Compound, Space group, System, Theory, Remark, Result
baddeleyite-type hafnium oxide, -, "S atom occupying an O lattice site, O site surrounded by 3 Hf atoms averaging 2.08 Å away, m_tot(q = +6) = 0 μB, m_tot(q = +5) = 1 μB, q = +6 not in its ground-state configuration", DD-r2SCAN, "it has rearranged away from the named sites; the same atoms are lower as another defect; one charge is never the lowest (negative U); an unsure charge correction; other motions may carry the capture; one vibration describes it poorly; such barriers missed their lab check, and real ones can be far lower", Marcus barrier for electron capture in charge state +6 0.67 eV
c-silicon, -, "Cr in an interstitial position, spin state with total moment 5 μB for defect charge +1 and 4 μB for defect charge 0", DFT-r2SCAN, "such barriers missed their lab check, and real ones can be far lower", Marcus barrier for electron capture in charge state +1 0.00 eV
β-silicon nitride, "P6₃/m, No. 176", "As atom occupying a N lattice site, N site surrounded by 3 Si atoms averaging 1.74 Å away, m_tot(q = +1) = 1 μB, m_tot(q = 0) = 0 μB, q = +1 not in its ground-state configuration", DD-r2SCAN, "one charge is never the lowest (negative U); such barriers missed their lab check, and real ones can be far lower", hole capture barrier from Marcus theory (initial charge state 0) 0.00 eV